Simulation summary

clean GaAs(111)B-(2×2) surface, neutral Se atom on As's site, 1.66 nm² surface cell; r2SCAN+rVV10; average Se–host bond length at a threefold site of the top atomic layer: 2.48 Å; ⟨d(Se–host)⟩, layer 5: 2.55 Å